rubidium hexafluoroantimonate [R-3]; r²SCAN; energy of formation -2.79 eV per atom
Zr2AuGe2 [P4/mbm]; r²SCAN; energy of formation -0.66 eV per atom